DFT results

Q: What does r2SCAN meta-GGA give for Sr2Pt2Cd in Immm (r²SCAN geometry, a < b < c setting)?
A: The ballistic conductance per unit area across the (111) plane is 0.504 ×10¹⁵ S/m².

Q: What does detailed balance with unit sticking on r2SCAN+rVV10//rev-vdW-DF2 give for CH2NH on Al/Ni-terminated NiAl(110) (remark: the same calculation in rev-vdW-DF2 missed its lab check on binding energies)?
A: The log10 of the rate constant for desorption in s⁻¹ at 200 °C is 3.9, the log10 of the rate constant for desorption in s⁻¹ at 300 °C is 6.3 and the log10 of the rate constant for desorption in s⁻¹ at 400 °C is 8.0.

Q: What does rev-vdW-DF2//r2SCAN+rVV10 give for the etch step *AlF2 + HCl(g) → *AlF2-Cl + H (on 1 O) (HCl splitting its H-Cl bond) on amorphous Al2O3 with 7.2 F per nm² (at a site with one Al that starts bonded to F at 1.65, F at 1.72, O at 1.79 and O at 1.82 Å, 1.11 nm² cell) (remark: not checked against measurements; one patch of a glass that a learned potential made; one site of one small amorphous model; the surface is metastable, as it has a lower form)?
A: The ΔE_ads prior to reaction (< 0 when bound) is -0.64 eV and the E_rxn (product minus isolated reactants) is -0.11 eV.

Task: estimate the PBEsol ΔSCF on r2SCAN+rVV10 geometries result for a C atom (in CH3In; bonded to 3 H and In) of reacted InMe3 (split into CH3In (on Ir) and 2 × CH3 (on Ir)) on Ir(111), with a quarter layer of O in fcc hollows (2×2) (coverage 0.98 per nm²) (remark: its lab check passed, but had no case like this; other products may be lower).
Answer: Fermi-referenced C 1s XPS binding energy calibrated to a single measured peak 283.93 eV

Task: estimate the r2SCAN with semicore states result for a Zn atom (bonded to 4 O at 1.91 to 1.98 Å) in amorphous InGaZnO4 cooled from the melt at 3 K/ps (sample 3, generated by quenching, no defect introduced) (remark: such values missed their lab check; a learned potential made the glass).
Answer: C_Q (e²qQ/h) of ⁶⁷Zn -17.2 MHz

Task: estimate the r2SCAN-D4//ωB97X-D3(BJ) result for the gas-phase dissociation GaEtCl → GaCl + C2H5 (remark: not checked against measurements).
Answer: bond dissociation energy (BDE) at 0 K 0.69 eV

Task: estimate the r2SCAN meta-GGA result for the boron interstitial (B_i) in low quartz (silicon dioxide) (most stable configuration of each charge state) (remark: not checked against measurements).
Answer: (+/-) CTL above the VBM 3.85 eV, ∂(ε(+1/-1) − E_VBM)/∂P 32 meV/GPa and pressure derivative of the (+1/-1) level depth below the conduction-band minimum 61 meV/GPa

Q: What does r2SCAN meta-GGA give for an O atom (bonded to 1 In, 2 Ga and 1 Zn at 1.95 to 2.16 Å) in amorphous 1:2:1 indium-gallium-zinc oxide (sample 3, generated by quenching, no defect introduced) (remark: such values missed their lab check; a learned potential made the glass)?
A: The nuclear quadrupole coupling constant C_Q of ¹⁷O is 2.40 MHz and the EFG tensor asymmetry is 0.39.

Q: What does ωB97M-V/SMD//B3LYP-D4 with 12 explicit outer waters give for aqueous-phase [YF2(OH)(H2O)5] (SAPR-8, S = 0)?
A: The net IAO charge on the outer-sphere waters is -0.03 e.

Task: estimate the harmonic transition-state theory on optB88-vdW//rev-vdW-DF2 result for the bond scission of adsorbed SiH2Br2 that gives SiHBr2* and H* on molybdenum (321) (remark: the same calculation in rev-vdW-DF2 missed its lab check on barriers; the path may rise further; it probably has a faster way to split; only an estimate, as no saddle converged; a reactant or product has no intact minimum).
Answer: log10 of the forward rate constant in s⁻¹ at 200 °C 9.7, log10 of the forward rate constant in s⁻¹ at 300 °C 10.2, log10 of the forward rate constant in s⁻¹ at 400 °C 10.6 and log10 of the reactive uptake coefficient per gas-surface collision at T = 300 °C 0.0

Task: estimate the rev-vdW-DF2 result for cyclopentadiene on the Rh(111) surface.
Answer: change in zero-point vibrational energy (ZPVE) upon adsorption 0 eV, Bader charge on the adsorbate (net) -0.11 e, ΔΦ upon adsorption (1 adsorbate per 1.01 nm²) -0.88 eV and ω_max of the adsorbate (harmonic) 3071 cm-1

Q: What does ωB97M-V/C-PCM//B3LYP-D4 give for the aqueous cleavage of the Si-N bond of Si(OH)2-NH in the ring Si(OH)2NH(SiH2NH) (a cluster model of silicon nitride) by HF with H3O⁺ (3 additional explicit water molecules, 1 M preassociated etchant, associative pathway) (remark: this method missed its lab check; the change with temperature is unreliable; ωB97M-V's Si-N barriers are far below those from measured etch rates)?
A: The log₁₀(k_TST/s⁻¹) per bond (80 °C, [preassociated etchant] = 1 M) is 12.3.

Q: What does r2SCAN ΔSCF give for the complex formed by magnesium replacing gallium and a gallium self-interstitial (Mg_Ga–Ga_i) in beta-gallia in C2/m (charge +2, on the Ga site with 4 O at 1.84 to 1.87 Å and the Ga site with 6 O at 1.94 to 2.07 Å, atom: Mg with 6 O at 1.85 to 2.46 Å and 1 Ga at 2.55 Å, part of the defect) (remark: such values missed their lab check, which had only other elements; the frozen core may make Mg's shifts 10 to 20% too large)?
A: The Mg 2p core-level binding energy shift relative to substitutional Mg on the Ga site in charge state -1 is 1.90 eV, the initial-state contribution to the Mg 2p core-level shift relative to substitutional Mg on the Ga site in charge state -1 is 1.95 eV and the final-state component of the Mg 2p CLS (vs. Mg_Ga with q = -1) is -0.05 eV.

Q: What does rev-vdW-DF2 give for EtCp adsorbed on Ni/Si-terminated NiSi(010) (axes b < a < c) (remark: this method missed its lab check)?
A: The ΔE_form (ref. CH4(g) and H2(g)) is 5.18 eV.

Task: estimate the r2SCAN on HSE06 geometries result for the complex formed by arsenic replacing silicon and a vacant silicon site (As_Si–Va_Si) in 4H-silicon carbide (4H polytype, charge -1, spin 1, on the quasi-cubic site of Si and the quasi-cubic site of Si, about C1 symmetry, nucleus: C with 3 Si at 1.80 to 1.81 Å, 3.34 Å from the atom with the most spin) (remark: in a test radical the isotropic part was over 25% off the all-electron value).
Answer: ¹³C Fermi contact term a 43.6 MHz and ¹³C anisotropic hyperfine parameter b (A∥ = a + 2b) 9.93 MHz

Q: What does RPBE//rev-vdW-DF2 give for c-[C(CH2CH2)CHCHCHCHCH]* + O* → c-[C(CHCH2)CHCHCHCHCH]* + OH* on Ru(10-15) (remark: not checked against measurements)?
A: The ΔrE for separately adsorbed species is -0.19 eV.